Calculated properties

r2SCAN+rVV10 gives one S atom on free-standing graphene with a V$_6$ pore whose 6 edge carbons are each capped by one H (remark: r2SCAN+rVV10 missed the one such barrier measured) a ΔE from the free atom to the saddle point for through-sheet diffusion of -0.26 eV and a transmission transition-state energy referenced to the adsorbed atom on the undefected layer of 0.31 eV.
HSE06-D3(BJ) on r2SCAN+rVV10 geometries predicts that one C atom on suspended 1H-WS$_2$ monolayer with a closest-spaced top–bottom pair of S vacancies (remark: r2SCAN+rVV10 missed the one such barrier measured; bonds of the sheet break open; partly strain, at r2SCAN+rVV10's lattice constant) has a ΔE from the free atom to the saddle point for through-sheet diffusion of -7.83 eV and a transmission transition-state energy referenced to the adsorbed atom on the undefected layer of -6.11 eV.
r2SCAN+rVV10 gives one Se atom on free-standing monolayer h-BN with a four-atom hole (one N and its three neighbours) whose 6 rim atoms are replaced by O (remark: r2SCAN+rVV10 missed the one such barrier measured) a ΔE from the free atom to the saddle point for through-sheet diffusion of 1.06 eV and a transmission transition-state energy referenced to the adsorbed atom on the undefected layer of 1.50 eV.
HSE06+rVV10 on r2SCAN+rVV10 geometries predicts that lone hafnium adatom on suspended monolayer 1H-WSe$_2$ with one oxygen dopant replacing an Se atom of the upper face (remark: the same calculation in r2SCAN+rVV10 missed its lab check; the top is a crossing of two electronic states; the highest hop lies on one face, not in the crossing) has an energy at the top of the pass-through barrier, relative to the atom far from the sheet of -1.37 eV and an energy difference between the penetration transition state and an adatom on the pristine sheet, positive if the transition state is higher of 0.28 eV.
HSE06+rVV10 on r2SCAN+rVV10 geometries predicts that 1T-SnS$_2$ monolayer, free-standing, with adjacent upper-face and lower-face S vacancies at minimum separation and one Ca atom (remark: the same calculation in r2SCAN+rVV10 missed its lab check; may not be converged) has an energy at the top of the pass-through barrier, relative to the atom far from the sheet of -2.17 eV and an energy difference between the penetration transition state and an adatom on the pristine sheet, positive if the transition state is higher of 1.63 eV.
rev-vdW-DF2 on r2SCAN+rVV10 geometries gives one B atom on free-standing monolayer 1H-WS2 with two S vacancies, one in each face and as close as they can be (remark: r2SCAN+rVV10 missed the one such barrier measured; bonds of the sheet break open; partly strain, at r2SCAN+rVV10's lattice constant) a ΔE from the free atom to the saddle point for through-sheet diffusion of -4.44 eV and a transmission transition-state energy referenced to the adsorbed atom on the undefected layer of -2.40 eV.